Calculated properties

DFT-PBEsol predicts that randomly distributed P_Mo substitutional defects in cubic molybdenum (Im$\bar{3}$m, cubic) (6.0 defects per 100 lattice sites) has a ρ$_{calc}$ of 10.2 g/cm³ and a ΔV/V$_{0}$ vs. the defect-free crystal with equal site count (uncertainty ≥ 0.5 percentage points) of -1.6 %.
DFT-HSE06 gives IrGe (Pnma) (r2SCAN structure, axes b < a < c) an average Fermi velocity of 7.06 ×10⁵ m/s.
HSE06 ΔSCF on r2SCAN geometries gives a Zn atom (neighbours O at 1.97, 1.97, 1.99 and 2.02 Å; nearest metal Zn at 2.89 Å; 3.48 Å from the defect) at an O vacancy (charge +2; the missing O was bonded to 4 Zn; nearest metals Zn at 1.9 Å, Zn at 2.0 Å, Zn at 2.1 Å, Zn at 2.5 Å and Zn at 2.9 Å) in amorphous In-Zn oxide (In:Zn = 1:5) (remark: not checked against measurements; a learned potential made the glass; without the cell's charged background, about 0.2 eV higher per unit of positive charge) an E$_{B}$(Zn 2p) − ⟨E$_{B}$(Zn 2p, defect-free film)⟩ of -0.07 eV.
HSE06 on r2SCAN geometries predicts that an O atom (bonded to 1 In, 1 Ga and 1 Zn at 1.82 to 2.13 Å) in amorphous InGaZnO4 of low density (4.75 g/cm³) (defect-free, quenched sample 4) (remark: such values missed their lab check; a learned potential made the glass) has a ¹⁷O QCC (C_Q) of 5.60 MHz.
DFT-r2SCAN gives Mo at the Σ9 symmetric tilt GB in fcc Cu with boundary plane (221) and tilt axis [1$\bar{1}$0] (substitutional at Cu site, 1.3 solute atoms/nm²) a smallest distance between an molybdenum atom and any copper atom of 2.43 Å, a net atomic charge of the Mo solute from Bader analysis of 0.64 e and a normal expansion relative to the clean grain boundary of 0.03 Å.
HSE06-D3(BJ)//r2SCAN+rVV10 predicts that the etch step (*O)3Si(CH3) + HCl(g) → (*O)2SiCl(CH3) + *OH (HCl breaking the Si-O back bond) on a-SiO$_{2}$ (4.1 Si-CH$_{3}$/nm²) (scission of the 1.66 Å bond at the Si with starting bonds Si-O 1.61, 1.64, 1.66 Å and Si-C 1.84 Å, in-plane cell area 1.45 nm²) (remark: may include the release of crowding strain; one patch of a glass that a learned potential made; one site of one small amorphous model) has a computed E$_{gap}$ (thin slab, incl. surface states, products adsorbed) of 6.91 eV.
r2SCAN+rVV10//rev-vdW-DF2 gives CH$_{2}$CHCHNC on Ni-terminated delta-Ni$_{2}$Si(100) (axes b < a < c) (remark: the same calculation in rev-vdW-DF2 missed its lab check) a formation energy relative to CH$_{4}$(g), NH$_{3}$(g) and H$_{2}$(g) of 5.39 eV.
DFT-HSE06 predicts that N on O's site in amorphous In-Zn oxide (In:Zn = 1:3) (at an O site originally bonded to Zn at 1.95 Å, Zn at 1.98 Å, Zn at 2.01 Å, In at 2.22 Å, Fermi level at the conduction band minimum, against ½N2 and ½O2) (remark: a learned potential made the glass; not checked against measurements, and a related check on crystals missed; a single hole may be bound too weakly; one site in one model) has an energy required to form the defect in charge state 0 of 4.78 eV.
ωB97M-V/C-PCM//B3LYP-D4 gives H$_{2}$PO$_{4}$⁻-induced splitting of Zr(OH)$_{3}$-OZr(OH)$_{3}$ (ZrO$_{2}$ model cluster) at its Zr–O bond under aqueous conditions (microsolvated by 3 extra waters, 1 mol/L etchant, metal binds the entering ligand first) (remark: this method missed its lab check; includes the metal's uptake of water; the metal may hold too few waters; forms with a further bridge, which can be much lower, were left out) a G$_{rel}$ of the reactant complex (RC) at 25 °C, with the infinitely separated reactants set to zero of -96.9 kJ mol⁻¹, a Gibbs energy of activation Δ‡G for TS1 measured from the isolated reactants (formation of the Zr-O bond, 25 °C) of -57.0 kJ mol⁻¹, a Gibbs free energy of the first intermediate (bond intact, new non-water ligand on the metal) relative to the separated reactants at 25 °C of -155.1 kJ mol⁻¹, a Gibbs free energy of the second transition state (H transfer) relative to the separated reactants at 25 °C of -92.8 kJ mol⁻¹, a relative free energy of the bond-intact second intermediate bearing a new non-aqua ligand on the metal (25 °C, sum of isolated reactants set to zero) of -132.3 kJ mol⁻¹ and a Gibbs free energy of TS3 (Zr-O bond formation) relative to the separated reactants at 25 °C of -138.7 kJ mol⁻¹.
harmonic transition-state theory on r2SCAN+rVV10//rev-vdW-DF2 gives COOH* → CO$_{2}$* + H* on the Mo/N-terminated β-Mo$_{2}$N(001) surface (remark: the same calculation in rev-vdW-DF2 missed its lab check on barriers) a log10 k$_{fwd}$ (s⁻¹) at 200 °C of 4.4, a log10 k$_{fwd}$ (s⁻¹) at 300 °C of 5.8, a log10 k$_{fwd}$ (s⁻¹) at 400 °C of 6.8 and a log10 k$_{b}$ (s⁻¹ per site, unit coverages) at 300 °C of -2.6.
DFT-HSE06 gives a Ti$_{\mathrm{Ga}}$ center in CuAu-type In$_{0.5}$Ga$_{0.5}$As (ordered alloy, lowest-energy configuration for each charge state) (remark: not checked against measurements) a relaxation volume in charge state 0 of 5.0 Å3, a slope of the defect formation energy versus biaxial strain in the (001) plane (tensile positive) for charge state 0 of -53 meV/% and a strain coefficient of the formation energy under uniaxial tensile stress along [100] of the tetragonal cell, charge 0 of -26 meV/%.
r2SCAN + Boltzmann transport with a constant mean free path predicts that hexagonal NaHg$_{2}$ (P6/mmm, hexagonal) (at the r2SCAN equilibrium geometry) (remark: this method missed its lab check; the lattice has imaginary phonons at 295 K in one or more functionals; the bands' parts of the mean Hall coefficient nearly cancel, so unequal scattering could change even its sign) has a n$_{H}$(295 K) from the magnitude of the mean Hall coefficient of 18.6 ×10²² cm⁻³ and a μ$_{Hall}$/ℓ (T = 295 K, MFP ℓ in nm) of 0.252 cm2/V·s.
DFT-r2SCAN predicts that an O vacancy near the interface of amorphous Al$_{2}$O$_{3}$ on the (001) surface of bixbyite In$_{2}$O$_{3}$ (2.4 Å into the bixbyite In2O3 from interface 1, total charge +2, reaction: H in the O vacancy + H on a nearby anion → the vacancy + H2) (remark: one path at one site in one model; not checked against measurements) has a reverse barrier of 0.15 eV.
ωB97M-V/SMD//B3LYP-D4 gives H$_{2}$F$_{3}$⁻-mediated Si–O bond scission in aqueous Si(CH$_{3}$)$_{3}$-OSi(OH)$_{3}$ (a molecular model of a silylated oxide or low-dielectric-constant film) (3 additional explicit H₂O, etchant at 1 mol L⁻¹, alternative pathway (associative) rather than the lowest found) (remark: this method missed its lab check) a Gibbs free energy barrier at 25 °C (largest rise from the reactants or any preceding minimum) of 86.7 kJ mol⁻¹.
HSE06 on r2SCAN geometries predicts that an O atom (bonded to 2 Ga; to 2 Ga and 1 Zn without the defect; 1.34 Å from the defect) at interstitial H (charge -1; as a hydroxyl; nearest metals Zn at 2.3 Å, Ga at 2.4 Å, Ga at 2.4 Å, In at 2.8 Å and In at 2.9 Å) in a-In–Ga–Zn–O with cation ratio In:Ga:Zn = 2:2:1 (remark: such values missed their lab check; a learned potential made the glass; it may ionize in a larger cell; metals trap two of the electrons, and in HSE06 such forms are almost never as stable as charge +1) has a ¹⁷O QCC (C_Q) of -6.34 MHz.
DFT-r2SCAN gives an O atom (bonded to 4 Zn; 2.96 Å from the defect) at interstitial H (charge +1; as a hydroxyl; nearest metals Zn at 2.5 Å, Zn at 2.5 Å, Zn at 2.6 Å, Zn at 2.7 Å and Ga at 3.2 Å) in a-In–Ga–Zn–O with cation ratio In:Ga:Zn = 1:1:4 (remark: not checked against measurements; a learned potential made the glass; without the cell's charged background, about 0.2 eV higher per unit of positive charge; with the core hole its sign may differ) an initial-state ΔBE(O 1s) vs. the O mean in the defect-free film of 0.42 eV and an initial-state oxygen 1s core-electron binding energy minus that of the same atom without the defect of 0.01 eV.
r2SCAN+rVV10 gives a substrate-free Hf$_{0.5}$Zr$_{0.5}$O$_{2}$ film 6 cation layers thick, cut parallel to the (100) plane of the antipolar Pbca crystal (Miller indices referred to a 10.0 × 5.2 × 5.1 Å cell, alternating Hf and Zr planes, 2 O each replaced by 2 F per surface per 27 Å² cell) (remark: not checked against measurements) an ECN of cation layer 1 from each surface, averaged over the two sides of 6.7, an ECN of cation layer 2 from each surface, averaged over the two sides of 6.5 and an ECN of cation layer 3 from each surface, averaged over the two sides of 6.8.
r2SCAN + defect scattering theory gives Pt on Si's site in TiSi (Pnma) (remark: not checked against measurements; only the initial slope, as a whole at.% may add far less) an orientationally averaged specific residual resistivity (dilute limit) of 134 μΩ cm per at.%, a residual resistivity increase per at.% of defects along [100], dilute limit of 140 μΩ cm per at.%, a specific residual resistivity along the b axis (dilute limit) of 138 μΩ cm per at.% and a Δρ$_{0}$,c per at.% in the dilute limit of 124 μΩ cm per at.%.
LDA on r2SCAN+rVV10 geometries gives a free-standing (101) film of 6 cation layers cut from tetragonal (P42/nmc) Hf0.5Zr0.5O2 (indexed on a 3.6 × 3.6 × 5.2 Å cell, Hf and Zr in alternate planes, bare, doped with 2 Gd for Hf and 1 O vacancy per 45 Å² cell, dopants in the second cation layer) (remark: the same calculation in r2SCAN+rVV10 missed its lab check; the doped film is only metastable with the dopants in the middle) an E$_{seg}$ relative to the slab center (negative favors segregation) of -0.493 eV per Gd.
r2SCAN-D4//ωB97X-D3(BJ) gives the gas-phase dissociation FeCp(SiH3)(CO)2 → FeCp(SiH3)(CO) + CO (remark: not checked against measurements; the double hybrid and the other functionals disagree) a bond cleavage energy at 0 K of 2.37 eV.
r2SCAN+rVV10 gives the O atom adsorbed on H-terminated Co(0001) (one H per fcc hollow) (at an adsorbate coverage of 1.19 per square nanometre) (remark: at best metastable, as a reacted form is lower in r2SCAN+rVV10; a bond of the surface opens) a Bader net charge on the adsorbed molecule or its fragments of -0.93 e, a change in work function on adsorption (ΔΦ) of 0.23 eV and an absolute net spin population of the adsorbate from Hirshfeld analysis of 0.19 μ_B.
ωB97M-V with measured sublimation enthalpies predicts that the reaction Ru(CH2CHCHCH2)(PhEt)(g) + 12 NH3(g) → Ru(s) + 12 HCN(g) + 20 H2(g) (PhEt: ethylbenzene) (remark: this method missed its lab check) has a ΔH$_{rxn}$(298 K) of 21.22 eV.
CCSD(T)//PBE0-D3(BJ) gives the gas-phase reaction SiH3(iPr) → SiH4 + propene (remark: not checked against measurements) a ΔrH(298 K) of 104.9 kJ mol⁻¹.
ωB97M-V/SMD//B3LYP-D4 with 12 explicit outer waters predicts that the water-solvated [WO(O$_{2}$)$_{2}$(H$_{2}$O)$_{2}$] complex (pentagonal bipyramidal, singlet, ligand bound by 4 O; ligand, in any protonation state: peroxide) has a sum of IAO charges on the outer-shell water molecules of 0.23 e.
DFT-r2SCAN gives an O atom (bonded to 3 In; 3.97 Å from the defect) at interstitial H (charge -1; as H on metal; nearest metals In at 1.9 Å, In at 1.9 Å, In at 2.6 Å, In at 2.6 Å and In at 3.8 Å) in non-crystalline In$_{2}$O$_{3}$ (remark: such values missed their lab check; a learned potential made the glass; usually not the lowest form at this charge) a ¹⁷O QCC (C_Q) of 5.18 MHz and a η (EFG) of 0.59.
r2SCAN+rVV10 with PBEsol's Born charges and ε∞ gives Ruddlesden-Popper Ca2SnO4 (stress-free, space group Pbca, the ideal Ruddlesden-Popper cell's axes a ≤ b, single domain at 0 K and fixed strain) a static dielectric tensor component ε$_{aa}$ of 13.1, a b-axis static dielectric constant of 13.1 and a c-axis static dielectric constant of 10.9.
DFT-r2SCAN predicts that an O atom (bonded to 3 Ga; 3.17 Å from the defect) at an O vacancy holding one H (charge -1; as H on metal; the missing O was bonded to 3 Ga; nearest metals Ga at 1.6 Å, In at 1.8 Å, Ga at 2.1 Å, Ga at 3.1 Å and Ga at 3.4 Å) in amorphous indium-gallium oxide (1:5 In:Ga) (remark: such values missed their lab check; a learned potential made the glass; metals trap two of the electrons, and in HSE06 such forms are almost never as stable as charge +1) has a ¹⁷O QCC (C_Q) of 6.15 MHz and a η (EFG) of 0.04.
r2SCAN molecular dynamics gives one impact of a neutral 25 eV H atom on fluorinated monoclinic HfO$_{2}$($\bar{1}$11) at a coverage of 18.3 F nm⁻² (incident along the normal, on a line that passes 1.14 Å from F 1.0 Å above the top and 1.30 Å from Hf 0.5 Å below the top, slab at 0 K, at the moment of the greatest force on the projectile) (remark: the slab is thin for this impact; one trajectory, not a mean) an instantaneous penetration depth of the projectile from the topmost host atom (negative above it) of 4.99 Å.
DFT-r2SCAN predicts that the Ga$_{\mathrm{i}}$-N$_{\mathrm{O}}$ associate in beta-gallia (C2/m, monoclinic) (charge 0, on the O site with 3 Ga at 1.84 to 1.94 Å, atom: N with 4 Ga at 1.88 to 1.98 Å, part of the defect) has a N Bader charge q (ground state) of -1.61 e.
r2SCAN+rVV10 gives Y,F-codoped t-HfO$_{2}$ (P42/nmc) with 6.25% Y on the cation sublattice and 3.12% F on the anion sublattice (zero pressure, one Hf$_{30}$Y$_{2}$O$_{62}$F$_{2}$ SQS) (remark: this method missed its lab check; the tetragonal cell is distorted, and is tetragonal only on average) a total energy relative to the ferroelectric orthorhombic phase (Pca21) of 69.1 meV per formula unit.
ωB97M-V//ωB97X-D3(BJ) predicts that the gas-phase dissociation Sn(OH)(dmamp)⁺ → Sn(OH)⁺ + dmamp (dmamp: 1-dimethylamino-2-methyl-2-propoxo) (remark: not checked against measurements) has a dissociation energy at 0 K of 3.10 eV.
r2SCAN+rVV10 predicts that the etch step (*Si)SiF3 + HF(g) + H2O(g) → *SiH + H2O(g) + SiF4(g) (HF breaking the last Si-Si back bond, with H2O as the proton's relay; once the site has reacted with 2 HF) on H/Si$_{0.5}$Ge$_{0.5}$(100)-(2×1) at a coverage of one H on each dimer atom (starting coordination of the Si site: 3 F at 1.58, 1.59, 1.59 Å + 1 Si at 2.33 Å, scissile bond 2.33 Å, A$_{cell}$ = 1.22 nm²) (remark: not checked against measurements; may include the relief of strain in an etched pit; one random arrangement of the alloy) has a ΔE (separated reactants → separated products) of -1.43 eV, a reaction energy ΔE$_{r}$ (free reactants to adsorbed products, desorption excluded) of -2.08 eV and an energy to remove the two co-adsorbed product molecules to the gas phase of 0.66 eV.